First-principles data

rev-vdW-DF2 predicts that Co(CH2CHCH2)(CO)3 adsorbed on Si-terminated CoSi2(111) precovered with 6.1 I per nm² (1.49 nm² cell) (remark: the search may have missed a lower arrangement of the layer) has a longest Co–C bond in the adsorbed species of 2.12 Å, a longest C-C bond length in the adsorbate of 1.42 Å and a longest C–O bond in the adsorbed species of 1.16 Å.